| compound | system | functional | remark | Fermi level above the 4H-SiC VBM at which charge states +2 and 0 have equal formation energy [eV] | Fermi level above the 4H-SiC VBM at which charge states +1 and 0 have equal formation energy [eV] |
|---|---|---|---|---|---|
| an O vacancy near the interface of SiO2 on the polar faces of 4H-SiC | 5.3 Å into the amorphous SiO2 from interface 2, the C face, (000-1), of 4H-SiC against SiO2, at a site bonded to 2 Si | TASK | one site in one model; one charge is only metastable; the same calculation in HSE06 missed its lab check | -0.20 | -1.12 |